{"formula": "cubic BaMoO₃ (110) on top of monoclinic BiScO₃ (010)", "xc": "r2SCAN+rVV10", "closest atomic contact across the interface [Å]": 1.99}
{"formula": "orthorhombic LaGaO₃ (100) on top of cubic ZnSe (110)", "xc": "r2SCAN+rVV10", "work of separation W_sep [J/m^2]": 1.28, "closest atomic contact across the interface [Å]": 1.99, "interface dipole (ID) [eV]": -1.55}
{"formula": "α-Al (111) on top of orthorhombic RuGa₂ (010)", "xc": "r2SCAN+rVV10", "closest atomic contact across the interface [Å]": 2.47, "interface dipole (ID) [eV]": -0.447}
{"formula": "orthorhombic AlGaN₂ (110) [wurtzite (10-10)] on top of monoclinic Ba₂Bi₂O₅ (100)", "xc": "r2SCAN+rVV10", "work of separation W_sep [J/m^2]": 1.27, "closest atomic contact across the interface [Å]": 1.86, "interface dipole (ID) [eV]": 1.52}
{"formula": "cubic LaPt₂ (111) on top of rhombohedral PdCoO₂ (0001)", "xc": "r2SCAN+rVV10", "work of separation W_sep [J/m^2]": 4.78, "closest atomic contact across the interface [Å]": 2.13, "CPD [eV]": -4.42}
{"formula": "In0.125Ga0.875N/Al0.4375Ga0.5625N on GaN(10−10)", "xc": "HSE06 with spin–orbit coupling", "conduction-band offset (Al₀.₄₃₇₅Ga₀.₅₆₂₅N minus In₀.₁₂₅Ga₀.₈₇₅N) [eV]": 0.727, "calculated energy gap of In₀.₁₂₅Ga₀.₈₇₅N [eV]": 2.77, "calculated energy gap of Al₀.₄₃₇₅Ga₀.₅₆₂₅N [eV]": 3.91}
{"formula": "rhombohedral Bi₂Se₃ (0001) on top of rhombohedral InSe (0001)", "xc": "r2SCAN+rVV10", "work of separation W_sep [J/m^2]": 0.274, "closest atomic contact across the interface [Å]": 3.75, "interface dipole (ID) [eV]": -0.0280}
{"formula": "fcc Pt (111) on top of trigonal HfSe₂ (0001), lattice match 2", "xc": "r2SCAN+rVV10", "remark": "this method failed a lab check: work of separation", "work of separation W_sep [J/m^2]": 0.943}